crystal, system, theory, remark, "H binding energy relative to interstitial H 4.0 Å into a-SiO2, positive if bound, E_F at midgap of a-HfO2 [eV]"
V_O with added H near the a-HfO2/a-SiO2 interface, "0.8 Å deep in a-SiO2, measured from interface 1", HSE06, one site in one model; not checked against measurements, 0.44